crystal & space group & case & functional & remark & result \\
\hline
Ru(0001), with a full layer of H in fcc hollows & - & O atom (in C8H21HfO4; bonded to C and Hf; O-C 1.40 Å, O-Hf 1.91 Å) of reacted Hf(OEt)4 (turned into C8H21HfO4 (with H from the slab, on Ru)), coverage 0.63 per nm² & r2SCAN+rVV10 & other products may be lower & perpendicular height above the outermost heavy atom of the adsorbate-free substrate 3.1 angstrom \\
HfZrO$_{4}$ & Pc, No. 7 & (W$_{Hf}$–H$_{i}$) defect complex, net spin 2 μB at charge -1 and 1 μB at charge -2, in a metastable form at charge -2 & DD-r2SCAN & the host also self-traps holes; such values missed their lab check & vertical photoluminescence energy for hole capture at charge -2 3.94 eV \\
amorphous In-Ga-Zn oxide (In:Ga:Zn = 1:3:2) & - & Ga atom (bonded to 4 O; 3.37 Å from the defect) at an O vacancy with one H 3.9 Å away (charge -1; as H on metal; the missing O was bonded to 1 Ga and 3 Zn; the metals nearest to the vacant site are Ga at 1.6 Å, Zn at 1.6 Å, Ga at 2.0 Å, Ga at 3.2 Å and Ga at 3.3 Å) & r2SCAN meta-GGA & not checked against measurements; a learned potential made the glass; it may ionize in a larger cell; metals trap two of the electrons, and in HSE06 such forms are almost never as stable as charge +1; without the cell's charged background, about 0.2 eV higher per unit of positive charge; with the core hole its sign may differ & Ga 1s binding energy shift without final-state effects, relative to the Ga average in the defect-free film -0.20 eV; Ga 1s BE shift (initial state only, same atom, defective minus pristine) 0.04 eV \\
gas-phase reaction MoH2Cp2 + Si(OH)3(Si(OH)3) → MoH(Si(OH)3)Cp2 + SiH(OH)3 & - & second reactant: a molecular model of an oxygen vacancy, which is an Si-Si bond; surface modeled: silica & ωB97X-D3(BJ) & - & entropy change of the reaction at 298 K and 1 bar 3.4 J/(mol K); ΔZPVE from reactants to products 2.5 kJ mol⁻¹ \\
amorphous InGaZnO4 with 6.9 OH per nm² & - & band of the rock of CH3 bonded to C (mixed with the C-C stretch of CH3 bonded to C; the lower in wavenumber of 2 such; one mode per cell) at the reacting site before the step O-H* + O-SiH2(NEt2)* → (O)2SiH2* + HNEt2 (earlier: SiH2(NEt2)2 binds at O-H and loses NEt2 as HNEt2), 1.2 nm² cell & r2SCAN+rVV10 & not checked against measurements; one small patch, and a learned potential made the glass & infrared band strength per cell for out-of-plane polarisation 0.3 km/mol \\
gas-phase ion-pair formation e⁻ + GaCl(NMe2)2 → GaCl(NMe2)⁻ + NMe2⁺ (rearranged) + e⁻ & - & - & r2SCAN-D4//ωB97X-D3(BJ) & not checked against measurements & E$_{th}$ (thermochemical, 0 K) 6.54 eV \\
Y- and Mo-codoped o-HfO$_{2}$ (Pca2₁), Y at 12.5% and Mo at 6.25% of the cation sublattice & - & stress-free, one quasi-random Hf26Y4Mo2O64 cell & DFT (PBEsol) & not checked against measurements & Hill bulk modulus, B$_{H}$ 186 GPa; modulus of rigidity (Hill average) 96 GPa \\
non-crystalline In-Ga oxide of metal composition In:Ga = 1:1 & - & O atom (bonded to 1 In and 2 Ga; 2.25 Å from the defect) at interstitial H (charge -1; as a hydroxyl; nearest metals Ga at 2.6 Å, In at 2.6 Å, In at 2.6 Å, Ga at 3.1 Å and In at 3.2 Å) & HSE06 on r2SCAN geometries & such values missed their lab check; a learned potential made the glass; it may ionize in a larger cell; metals trap two of the electrons, and in HSE06 such forms are almost never as stable as charge +1; includes a lasting rearrangement of the glass & ¹⁷O NMR quadrupolar coupling parameter C_Q 5.60 MHz \\
non-crystalline In-Zn oxide of metal composition In:Zn = 2:1 & - & O atom (bonded to 2 In and 2 Zn at 1.98 to 2.21 Å), defect-free, quenched sample 5 & LAK on r2SCAN geometries & such values missed their lab check; a learned potential made the glass & ¹⁷O NMR quadrupolar coupling parameter C_Q 1.90 MHz \\
H/AlN(0001), with the reaction site excluded from the H coverage & - & reaction H2(g) + C2H5* → H* + C2H6(g) (exchange with a surface group; the molecule's H atom bonds to the surface group's C atom, and the rest of the molecule stays on the surface) at a surface Al atom, H on three top atoms in four, a neighbouring Al bears H, 1.00 nm² cell & HSE06-D3(BJ)//r2SCAN+rVV10 & not checked against measurements & reaction energy from separated reactants to separated products 0.33 eV; overall reaction energy at the best site found, separated reactants to separated products 0.17 eV \\
solid Fe(C9H14P)(C5H5) (C9H14P has SMILES CC(C)(C)[PH+]=C1C=CC=C1) & - & molecular crystal, space group P212121, 4 formula units per primitive cell & r2SCAN+rVV10//rev-vdW-DF2 & the same calculation in rev-vdW-DF2 missed its lab check on differences between like compounds; melting and decomposition are ignored & log10 vapour pressure (Pa) at 25 °C -1.8; log10 vapour pressure (Pa) at 50 °C -0.3; log10 vapour pressure (Pa) at 100 °C 2.0; log10 vapour pressure (Pa) at 150 °C 3.7; temperature at which the vapour pressure of the solid reaches 1 Torr 377 K \\
rutile GeO2 & P42/mnm & In on Ge's site, charge -1 & PBEsol (partly with r2SCAN force constants) + T-matrix & not checked against measurements; the defect's scattering is probably a little low; a charged defect's resonance can depend on the cell's size & lowest resonance frequency in phonon scattering from the phase shifts, including broad resonances 3.1 THz \\
SiGe (F-43m) with 6.25% of the Si atoms replaced by Be (1.5×10²¹ cm⁻³) & - & ordered alloy, periodic array of neutral dopants, at the undoped r2SCAN lattice, no spin-orbit coupling & TASK on r2SCAN geometries & the same calculation in HSE06 missed its lab check & calculated bandgap shift upon doping, measured between the host-like band edges -0.130 eV \\
Ir(111) with no preadsorbed species & - & band of the antisymmetric N-C stretch of CH3 bonded to N (mixed with the rock of CH3 bonded to N; the lower in wavenumber of 2 such; one mode per cell) at the reacting site after the step SiMe3* → SiMe2* + Me* (earlier: SiMe3(NMe2) dissociates at its bond to NMe2), 1.0 nm² cell & DFT (PBEsol) & not checked against measurements; the product may have lower forms & infrared band strength per cell for out-of-plane polarisation 0.0 km/mol \\
4-atom Sn cluster on the bare TiC(100) surface & - & unreacted with the surface & r2SCAN+rVV10 & this method missed its lab check & energy of the heaped or upright form relative to the flat-lying form 2.47 eV \\
amorphous In-Ga-Zn oxide (In:Ga:Zn = 2:3:1) & - & Ga atom (with a share of the trapped electrons; neighbours O at 1.88, 1.90 and 2.01 Å; nearest metal Ga at 2.64 Å; 1.57 Å from the defect) at an O vacancy (charge 0; the missing O was bonded to 1 In and 2 Ga; nearest metals Ga at 1.6 Å, Ga at 1.6 Å, In at 2.3 Å, Ga at 3.5 Å and Ga at 3.8 Å) & HSE06 ΔSCF on r2SCAN geometries & not checked against measurements; a learned potential made the glass & Ga 2p XPS binding energy shift vs. the mean over Ga atoms in the defect-free film 0.09 eV \\
CO adsorbed on Mo(110) with an I precoverage of 6.2 nm⁻² & - & 1.12 nm² cell & rev-vdW-DF2 & this method missed its lab check on clean surfaces & adsorption energy E$_{ads}$ (negative = bound) -1.75 eV; weakening of adsorption relative to the clean surface (positive if weaker) 0.23 eV \\
AlN (wurtzite), Hf content 6.25% of cation sites, compensating cation vacancies 2.08% of cation sites & - & (0001) film at +3% biaxial strain, one quasi-random Al44Hf3N48 cell, lowest unconstrained path found for polarization reversal in 48 formula units & DFT-LDA & not checked against measurements & energy barrier for polarization reversal 65.7 meV per formula unit \\
non-crystalline Ga-Zn oxide of metal composition Ga:Zn = 2:1 & - & O atom (neighbours Ga at 1.82 Å (which has 4 O), Ga at 1.97 Å (5 O), Ga at 2.11 Å (5 O), Ga at 2.24 Å (5 O)), defect-free, quenched sample 5, 1 eV broadening, energy scale calibrated to ZnO's measured peak & r2SCAN with a full core hole & not checked against measurements; a learned potential made the glass & O K-edge σ$_{abs}$ at peak 1 of 4 0.85 Mb; O K-edge absorption cross section at the 2nd of 4 peaks 0.88 Mb; O K-edge XANES intensity at the top of peak 3 of 4 (as a cross section) 1.10 Mb; O K-edge NEXAFS peak height (absolute cross section, 4th of 4 peaks) 0.32 Mb \\
CCHCHCO adsorbed on Pt(111) & - & - & r2SCAN+rVV10//rev-vdW-DF2 & the same calculation in rev-vdW-DF2 missed its lab check & E$_{f}$ [CH$_{4}$(g)/H$_{2}$O(g)/H$_{2}$(g) reference] 5.15 eV \\
Ni3Si & Pm-3m & Sn migration by the vacancy mechanism, starting from Sn on Ni's site and a vacancy of Ni, whose lowest pair has Sn moved to Si's site & r2SCAN meta-GGA & - & tin Bader net charge in the minimum-energy state 0.63 e; μ(Sn) in the lowest-energy state 0 μ_B; ground-state relaxation volume 7.5 Å3; closest Sn-Ni contact in the lowest-energy structure 2.45 angstrom; closest Sn-Si contact in the lowest-energy structure 2.64 angstrom \\
2H-WS$_{2}$ & - & (V$_{W}$–H$_{i}$) defect complex, 2H polytype, at the measured lattice, charge 0, Cs symmetry, local vibrational mode: the highest of 3, mainly a stretch of S-H & r2SCAN meta-GGA & - & anharmonic fundamental wavenumber without mode coupling 2452 cm⁻¹; anharmonic first-overtone frequency 4781 cm⁻¹; anharmonic fundamental ν$_{01}$ after H → D isotopic substitution 1784 cm⁻¹; anharmonic H/D frequency ratio 1.374; relative frequency shift due to anharmonicity Δν$_{anh}$/ν$_{harm}$ -4.7 % \\
bilayer of BiTeCl (Cl-Bi-Te from the bottom) on BiTeCl (Te-Bi-Cl from the bottom) in AbC AcB stacking & - & sites lettered from the bottom, anions in capitals & r2SCAN+rVV10 & not checked against measurements & E$_{VBM}$ − E$_{vac}$ (top-side vacuum, k at 0.24 of Γ→K) -6.132 eV; layer-resolved VBM weight (layer 1, numbered bottom to top) 19 %; layer-resolved VBM weight (layer 2, numbered bottom to top) 81 %; Γ-valley conduction band edge E$_{c}$ relative to the vacuum level on the upper side -4.098 eV; share of the CBM partial charge density in layer 1 from the bottom 71 %; share of the CBM partial charge density in layer 2 from the bottom 29 % \\
reaction Ga(CH$_{3}$)$_{3}$(g) + Si$_{2}$Cl$_{6}$(g) → Ga(SiCl$_{3}$)(CH$_{3}$)$_{2}$(g) + SiCl$_{3}$CH$_{3}$(g) & - & - & r2SCAN-D4//ωB97X-D3(BJ) & not checked against measurements & enthalpic barrier at 298 K from infinitely separated reactants along the singlet reaction path 101.5 kJ mol⁻¹ \\
elementary step *SiBrI → *SiBr + *I over Sc/Si-terminated ScSi(010) (lattice parameters ordered c < a < b) & - & - & harmonic transition-state theory on RPBE//rev-vdW-DF2 & an adsorbate has partly split; no saddle was found on the path; further bonds break past the saddle & log10 of the reverse rate constant in s⁻¹ at 300 °C, per site at unit coverages -0.9 \\
bilayer of GaSe-type GaInS2 (S-In-Ga-S from the bottom) on PtSe2 sliding from AbC AccA to AbC BaaB stacking & - & sites lettered from the bottom, anions in capitals, strained to a common lattice & optB86b-vdW & not checked against measurements & unit-cell parameter 3.717 angstrom; electrostatic potential step change (top − bottom, in vacuum) -76.1 mV; half the magnitude of the change in 2D out-of-plane polarization on switching 0.337 pC/m \\
wurtzite-structure ZnO containing 8.33 at.% lithium and 8.33 at.% scandium relative to total cations & - & stress-free, one quasi-random Zn40Li4Sc4O48 cell, uniform polarization reversal through the layered hexagonal structure & DFT (PBEsol) & not checked against measurements & energy barrier for polarization reversal 62.3 meV per formula unit; ΔE(reversed − initial), same dopant site occupancy -0.2 meV per formula unit; half the switched polarization along c 78.0 μC/cm² \\
the gas-phase insertion Ti(CH3)Cl3 + SiF2 → Ti(SiF2CH3)Cl3 & - & - & PW6B95-D3(BJ)//ωB97X-D3(BJ) & the same calculation in ωB97M-V missed its lab check on transition metals' reaction enthalpies & enthalpy change from reactants to products at 298 K -134.3 kJ mol⁻¹ \\
zinc-blende GaAs & F-43m, No. 216 & Mn$_{Ga}$ defect, charge 0, spin 2, about C3v symmetry, nucleus: As with 4 Ga at 2.44 to 2.45 Å, 6.21 Å from the atom with the most spin, mean of 6 alike & r2SCAN on HSE06 geometries & the isotropic part lacks core polarization; in a test radical the isotropic part was over 25% off the all-electron value & isotropic hyperfine coupling to arsenic-75 6.01 MHz; axial component T of the As-75 hyperfine tensor (A∥ = a$_{iso}$ + 2T) 0.60 MHz \\
reaction Rh(EtCp)(chd)* → Rh(cyclo[C(CHCH3)CHCHCHCH])(chd)* + H* on Rh(111) precovered with 7.6 O per nm² & - & 1.57 nm² cell, chd: 1,3-cyclohexadiene & optB88-vdW//rev-vdW-DF2 & the same calculation in rev-vdW-DF2 missed its lab check on clean surfaces' barriers; the layer rearranges into a lower form than its reference; includes a transfer of charge that depends on the cell, and is probably overstated; the layer has a lower arrangement that the search missed; the barrier may be too high, as the path starts above the reactants' lowest state; counts from the reactant's rearranged layer; the top may be too high, as its layer is in a higher form than the reactant's; the search may have missed a lower arrangement of the layer & activation energy from the adsorbed reactant 0.99 eV \\
one CH$_{4}$ molecule on free-standing monolayer h-BN with a 13-atom hole of the three rings about one B, singly H-terminated at all 9 rim atoms & - & - & rev-vdW-DF2 on r2SCAN+rVV10 geometries & r2SCAN+rVV10 missed its lab check on the few such cases measured; partly strain, at r2SCAN+rVV10's lattice constant; only a gas that has settled in a well meets a barrier & potential energy at the permeation saddle point relative to infinite gas–sheet separation -0.12 eV \\
clean m-ZrO$_{2}$(-111) & - & Cl atom (bonded to Si, and to Zr of the surface; Cl-Si 2.15 Å, Cl-surface Zr 2.81 Å) of intact adsorbed SiHCl3, coverage 0.75 per nm² & r2SCAN ΔSCF on r2SCAN+rVV10 geometries & not checked against measurements; at best metastable, as a reacted form is lower & Cl 2p3/2 core-electron binding energy shift (ΔCEBE) relative to Cl bound to Si in an isolated SiHCl$_{3}$ molecule -1.63 eV; initial-state component of the Cl 2p3/2 binding energy shift with respect to Cl bound to Si in gaseous SiHCl$_{3}$ -0.06 eV; final-state contribution to the Cl 2p3/2 core-level shift relative to Cl bonded to Si in gas-phase SiHCl$_{3}$ -1.57 eV \\